DFT results

Crystal & Space group & Functional & Magnetic moment [μB/atom] \\
\hline
trigonal Gd₆RuSi₂S₁₄ & P3 & r2SCAN meta-GGA & 0.61 \\
trigonal TlPuVCl₆ & P-31c & r2SCAN+U & 0.00 \\
cubic Ba₂MgTaO₆ & Fm-3m & r2SCAN meta-GGA & 0.10 \\
monoclinic Na₃Pu₂SnS₆ & C2/m & r2SCAN meta-GGA & 0.75 \\